Calculated properties

r²SCAN gives S grain-boundary diffusion in the (11-21)[1-100] symmetric tilt GB of HCP Ru (remark: this method missed its lab check) an activation energy for diffusion along [1-100] (including any defect formation energy) of 2.91 eV, an activation energy for diffusion along [11-2-6] (including any defect formation energy) of 3.05 eV, an activation energy difference relative to bulk diffusion, along the easiest direction of -0.09 eV and a segregation-corrected activation energy difference, Q_gb + E_seg − Q_bulk (easiest direction) of -1.49 eV.